Task: estimate the PBEsol+U+V (each end's U and V by linear response) result for tavorite LiV(PO4)(OH).
Answer: mean voltage for removing all the Li, by PBEsol+U+V 4.19 V